First-principles data

With r²SCAN, we obtain for Co2Ti5ZnZr2 (#127) a number of 3d electrons per zinc atom in filled states of 9.9 and an occupied Zn 3d band centre relative to EF of -7.21 eV.
With r2SCAN+rVV10, we obtain for BiGaIn2 (#11) a DOS(EF) (with SOC) of 0.48 per eV per atom.
With r²SCAN, we obtain for InNb (#139) a principal component of the electric field gradient at the niobium site of 5.51 ×10²¹ V/m², an asymmetry parameter of the electric field gradient at Nb of 0.83, a Nb quadrupolar coupling magnitude of 42.6 MHz, a highest nuclear quadrupole resonance frequency of niobium of 6.68 MHz, a principal component of the electric field gradient at the indium site of 14.8 ×10²¹ V/m² and an asymmetry parameter of the electric field gradient at In of 0.76.
With r2SCAN + SOC, we obtain for NiPt6V2 (#69) a magnetocrystalline anisotropy coefficient of 3.03 MJ/m³, a magnetic anisotropy ΔE of 1.2 meV per magnetic atom, a magnetocrystalline anisotropy field μ₀H_A of 28 T, a magnetic hardness parameter κ of 7.22, an upper bound on (BH)_max of 15 kJ/m³ and a μ₀M_spin of 0.27 T.